Calculated properties

crystal  space group  system  theory  remark  result
hexagonal Pd2Si (dipalladium silicide)  No. 189  Re diffusion via vacancies, Pd sublattice, paired with V_Pd, rich limits at the elemental references or the onset of spontaneous vacancy formation, other compounds not considered  RPBE on r2SCAN geometries  the same calculation in r2SCAN missed its lab check; diffusion in real samples may be far faster  Pd-rich activation energy for diffusion via equilibrium vacancies 2.64 eV; Si-rich activation energy for diffusion via equilibrium vacancies 1.65 eV
cubic Rh (metallic rhodium)  No. 225  Y diffusion via vacancies, on the Rh sublattice, in a pair with one Rh vacancy  RPBE on r2SCAN geometries  the same calculation in r2SCAN missed its lab check on differences between solutes  activation energy for diffusion including vacancy formation, thermal equilibrium vacancies 2.91 eV; activation energy of diffusion at a fixed vacancy concentration 1.15 eV
hexagonal TaSi2 (tantalum disilicide)  No. 180  Ca diffusion via vacancies, Si sublattice, paired with V_Si, rich limits at the elemental references or the onset of spontaneous vacancy formation, other compounds not considered  r²SCAN  this method missed its lab check; diffusion in real samples may be far faster  Ta-rich activation energy for diffusion via equilibrium vacancies 1.90 eV; Si-rich activation energy for diffusion via equilibrium vacancies 2.59 eV
hexagonal VN (vanadium mononitride)  No. 187  Pt diffusion via vacancies, substitutional on the V site, paired with a V vacancy, chemical potentials limited by the elemental phases or spontaneous vacancy formation, competing compounds neglected  RPBE on r2SCAN geometries  the same calculation in r2SCAN missed its lab check; a structure wasn't relaxed in its final electronic state; diffusion in real samples may be far faster  V-rich activation energy for diffusion via equilibrium vacancies 5.96 eV; N-rich activation energy for diffusion via equilibrium vacancies 4.02 eV
cubic ZrC (zirconium monocarbide)  No. 225  Mn diffusion via vacancies, C sublattice, paired with V_C, rich limits at the elemental references or the onset of spontaneous vacancy formation, other compounds not considered  optB86b-vdW on r2SCAN geometries  the same calculation in r2SCAN missed its lab check; a lower path may be missing; diffusion in real samples may be far faster  Zr-rich activation energy for diffusion via equilibrium vacancies 1.75 eV; C-rich activation energy for diffusion via equilibrium vacancies 2.94 eV
cubic W (wolfram)  No. 223  Bi diffusion via vacancies, on the W sublattice, in a pair with one W vacancy  RPBE on r2SCAN geometries  the same calculation in r2SCAN missed its lab check on differences between solutes  activation energy for diffusion including vacancy formation, thermal equilibrium vacancies 5.46 eV; activation energy of diffusion at a fixed vacancy concentration 1.99 eV
cubic Mo3Al  No. 223  Mn diffusion via vacancies, Mo sublattice, paired with V_Mo, rich limits at the elemental references or the onset of spontaneous vacancy formation, other compounds not considered  RPBE on r2SCAN geometries  the same calculation in r2SCAN missed its lab check; an upper bound; diffusion in real samples may be far faster  Mo-rich activation energy for diffusion via equilibrium vacancies 5.83 eV; Al-rich activation energy for diffusion via equilibrium vacancies 5.53 eV
cubic ScAl  No. 221  Pd diffusion via vacancies, Sc sublattice, paired with V_Sc, rich limits at the elemental references or the onset of spontaneous vacancy formation, other compounds not considered  r²SCAN  this method missed its lab check; the whole cell distorts, so it may depend on the cell's size; may not be converged with the cell's size; an upper bound; diffusion in real samples may be far faster  Sc-rich activation energy for diffusion via equilibrium vacancies 2.77 eV; Al-rich activation energy for diffusion via equilibrium vacancies 1.79 eV
tetragonal CuAl2 (copper dialuminide)  No. 140  Ir diffusion via vacancies, Ir_Al + V_Al start, lowest-energy pair with Ir on the Cu site, rich limits from the elemental phases or spontaneous vacancy formation, competing phases ignored  optB86b-vdW on r2SCAN geometries  the same calculation in r2SCAN missed its lab check; a lower, disordered structure isn't counted; diffusion in real samples may be far faster  Cu-rich activation energy for diffusion via equilibrium vacancies 1.84 eV; Al-rich activation energy for diffusion via equilibrium vacancies 2.08 eV
hexagonal WC (tungsten monocarbide)  No. 187  Bi diffusion via vacancies, C sublattice, paired with V_C, rich limits at the elemental references or the onset of spontaneous vacancy formation, other compounds not considered  PBEsol on r2SCAN geometries  the same calculation in r2SCAN missed its lab check; diffusion in real samples may be far faster  W-rich activation energy for diffusion via equilibrium vacancies 5.96 eV; C-rich activation energy for diffusion via equilibrium vacancies 6.45 eV
Ti2N  P42/mnm  Nb migration by the vacancy mechanism, on Ti's site, paired with a vacancy of Ti, rich limits set by the pure elements or spontaneous vacancies, ignoring other compounds  optB86b-vdW on r2SCAN geometries  the same calculation in r2SCAN missed its lab check; diffusion in real samples may be far faster  Ti-rich activation energy for diffusion via equilibrium vacancies 6.50 eV; N-rich activation energy for diffusion via equilibrium vacancies 4.33 eV
RhAl  Pm-3m  La migration by the vacancy mechanism, on Rh's site, paired with a vacancy of Rh, rich limits set by the pure elements or spontaneous vacancies, ignoring other compounds  RPBE on r2SCAN geometries  the same calculation in r2SCAN missed its lab check; may not be converged with the cell's size; an upper bound; diffusion in real samples may be far faster  Rh-rich activation energy for diffusion via equilibrium vacancies 4.12 eV; Al-rich activation energy for diffusion via equilibrium vacancies 2.54 eV
hexagonal MoC (molybdenum monocarbide)  No. 187  Fe diffusion via vacancies, Mo sublattice, paired with V_Mo, rich limits at the elemental references or the onset of spontaneous vacancy formation, other compounds not considered  optB86b-vdW on r2SCAN geometries  the same calculation in r2SCAN missed its lab check; diffusion in real samples may be far faster  Mo-rich activation energy for diffusion via equilibrium vacancies 9.06 eV; C-rich activation energy for diffusion via equilibrium vacancies 8.61 eV
hexagonal NbN (niobium mononitride)  No. 187  Ga diffusion via vacancies, N sublattice, paired with V_N, rich limits at the elemental references or the onset of spontaneous vacancy formation, other compounds not considered  r²SCAN  this method missed its lab check; diffusion in real samples may be far faster  Nb-rich activation energy for diffusion via equilibrium vacancies 4.92 eV; N-rich activation energy for diffusion via equilibrium vacancies 7.58 eV
trigonal Ta2C (ditantalum carbide)  No. 164  Pd diffusion via vacancies, Ta sublattice, paired with V_Ta, rich limits at the elemental references or the onset of spontaneous vacancy formation, other compounds not considered  optB86b-vdW on r2SCAN geometries  the same calculation in r2SCAN missed its lab check; diffusion in real samples may be far faster  Ta-rich activation energy for diffusion via equilibrium vacancies 7.71 eV; C-rich activation energy for diffusion via equilibrium vacancies 6.72 eV
cubic NiAl (nickel monoaluminide)  No. 221  Ir diffusion via vacancies, Ir_Al + V_Al start, lowest-energy pair with Ir on the Ni site, rich limits from the elemental phases or spontaneous vacancy formation, competing phases ignored  r²SCAN  this method missed its lab check; a lower, disordered structure isn't counted; an upper bound; diffusion in real samples may be far faster  Ni-rich activation energy for diffusion via equilibrium vacancies 2.93 eV; Al-rich activation energy for diffusion via equilibrium vacancies 3.98 eV
tetragonal NbAl3 (niobium trialuminide)  No. 139  Hf diffusion via vacancies, Al sublattice, paired with V_Al, rich limits at the elemental references or the onset of spontaneous vacancy formation, other compounds not considered  r²SCAN  this method missed its lab check; an upper bound; diffusion in real samples may be far faster  Nb-rich activation energy for diffusion via equilibrium vacancies 2.97 eV; Al-rich activation energy for diffusion via equilibrium vacancies 3.61 eV
tetragonal IrO2 (iridium dioxide)  No. 136  Mg diffusion via vacancies, Ir sublattice, paired with V_Ir, rich limits at the elemental references or the onset of spontaneous vacancy formation, other compounds not considered  RPBE on r2SCAN geometries  the same calculation in r2SCAN missed its lab check; a structure wasn't relaxed in its final electronic state; diffusion in real samples may be far faster  Ir-rich activation energy for diffusion via equilibrium vacancies 6.59 eV; O-rich activation energy for diffusion via equilibrium vacancies 4.77 eV
hexagonal NbSi2 (niobium disilicide)  No. 180  Cd diffusion via vacancies, Si sublattice, paired with V_Si, rich limits at the elemental references or the onset of spontaneous vacancy formation, other compounds not considered  optB86b-vdW on r2SCAN geometries  the same calculation in r2SCAN missed its lab check; diffusion in real samples may be far faster  Nb-rich activation energy for diffusion via equilibrium vacancies 2.32 eV; Si-rich activation energy for diffusion via equilibrium vacancies 3.12 eV
Al  Fm-3m  Hf migration by the vacancy mechanism, on Al's site, paired with a vacancy of Al  optB86b-vdW on r2SCAN geometries  the same calculation in r2SCAN missed its lab check on differences between solutes  activation energy for diffusion including vacancy formation, thermal equilibrium vacancies 1.81 eV; activation energy of diffusion at a fixed vacancy concentration 1.29 eV
tetragonal Ti2CN  No. 141  Be diffusion via vacancies, ordered alloy, substitutional on the Ti site, paired with a Ti vacancy  optB86b-vdW on r2SCAN geometries  the same calculation in r2SCAN missed its lab check; diffusion in real samples may be far faster  E_a for diffusion, equilibrium c_v, vs. bulk Ti 9.25 eV
W2C  P-31m  Sb migration by the vacancy mechanism, on W's site, paired with a vacancy of W, rich limits set by the pure elements or spontaneous vacancies, ignoring other compounds  optB86b-vdW on r2SCAN geometries  the same calculation in r2SCAN missed its lab check; diffusion in real samples may be far faster  W-rich activation energy for diffusion via equilibrium vacancies 3.62 eV; C-rich activation energy for diffusion via equilibrium vacancies 3.54 eV
hexagonal Re (rhenium)  No. 194  Au diffusion via vacancies, on the Re sublattice, in a pair with one Re vacancy  r²SCAN  this method missed its lab check on differences between solutes  activation energy for diffusion including vacancy formation, thermal equilibrium vacancies 4.91 eV; activation energy of diffusion at a fixed vacancy concentration 1.65 eV
cubic HfN (hafnium mononitride)  No. 225  Zr diffusion via vacancies, Hf sublattice, paired with V_Hf, rich limits at the elemental references or the onset of spontaneous vacancy formation, other compounds not considered  RPBE on r2SCAN geometries  the same calculation in r2SCAN missed its lab check; diffusion in real samples may be far faster  Hf-rich activation energy for diffusion via equilibrium vacancies 5.20 eV; N-rich activation energy for diffusion via equilibrium vacancies 4.44 eV